Computed values

At the HSE12 level, wurtzite InN in P63mc shows a calculated widest band gap in the vicinity of the Fermi level of 1.070 eV and a calculated energy separation between the highest filled and lowest empty states of 1.070 eV. Measurements on InN (P63mc) find a band gap of 0.7 eV (approximate).

According to HSE06@PBE, ordered CdS0.5Se0.5 (11-20) in P3m1, No. 156 (4.2-Å-thick slab) has an electron affinity (EA) of 3.55 eV.

At the BEEF-vdW level, Ru substituting for Fe in FeCo2NiB4 in Pm (1 in 4) (remark: doubtful: it includes the strain energy of another functional's geometry) shows a ΔE_sub of 0.40 eV.

According to PET-OMat-S (machine-learned potential), Ti4Cu5Ag in Cmmm, No. 65 has a ΔEf of -0.01 eV per atom.

According to PET-MAD-S 1.6 (machine-learned potential), Sb substituting for In in Bi2Te3-type In2Te3 in R-3m (1 in 14) (remark: doubtful: it includes the strain energy of another functional's geometry) has a ΔE_sub of 0.16 eV.

At the MS-B86bl level, Sc2CoAl4Ge2 (100) in I4/mmm, No. 139 (8.0-Å-thick slab) shows a mean density of states in a window of roughly ±0.2 eV centred on EF of 0.573 states/eV per atom.

At the GGA-PBEsol level, LaBi3 (100) in I4/mmm, No. 139 (4.7-Å-thick slab) shows a mean density of states in a window of roughly ±0.2 eV centred on EF of 0.655 states/eV per atom.

According to WC, a (10-10) thin film of Zr6Ga2Al (slab thickness of about 13 Å, indexed in the ordered cell, Ga atoms nearest the surface replaced with Zn) has a mean density of states in a window of roughly ±0.2 eV centred on EF of 1.457 states/eV per atom.